Calculated properties

Ga5Al3As8 (space group R3m), Pb(Al) center (site 2 of 3), 1 out of 9
functional: TM
remark: doubtful: it includes the strain energy of another functional's geometry
ΔE_sub: 2.2 eV

Y2CdGe2 (space group P4/mbm), Ga(Cd) center, 1 out of 6
functional: DFT-HSE06
remark: doubtful: it includes the strain energy of another functional's geometry
ΔE_sub: 0.1 eV

HfAlC2 (space group P4/mmm), Zn(Al) center, 1 out of 8
functional: DFT-r2SCAN
ΔE_sub: 2.1 eV

MgZrRh (space group Pnma), Cu(Rh) center, 1 out of 8
functional: BEEF-vdW
remark: doubtful: it includes the strain energy of another functional's geometry
ΔE_sub: 1.4 eV

Ta2NbWS8 (space group P3m1), Sb(Ta) center (site 2 of 2), 1 out of 6
functional: rVV10
ΔE_sub: 4.4 eV

Li2CaMgCl6 (space group R3), Sc(Ca) center, 1 out of 4
functional: r²SCAN+rVV10
remark: doubtful: the run may have ended in a false, metastable or unconverged electronic or spin state
ΔE_sub: 2.1 eV

Zr4CuP (space group P4/mcc), S(P) center, 1 out of 4
functional: WC
remark: doubtful: it includes the strain energy of another functional's geometry
ΔE_sub: -0.2 eV

LiCa2NTe (space group P4/mmm), Pb(Li) center, 1 out of 6
functional: WC
remark: doubtful: it includes the strain energy of another functional's geometry
ΔE_sub: 2.5 eV